Simulation summary

MVS gives the (100) surface plane of VZnGa2 (space group I-4m2, No. 119) (9.1-Å-thick slab) a N(E) within ~0.2 eV of E_F of 0.562 states/eV per atom, a spin polarization P close to the Fermi level of -10.70 % and a max. atomic spin moment m_s of 2.021 μ_B. HSE12 gives the (0001) surface of MgAg3Zn3 (space group P63/m) (9.0 Å film) (remark: doubtful: it includes the strain energy of another functional's geometry) a surface formation energy of 0.87 J/m².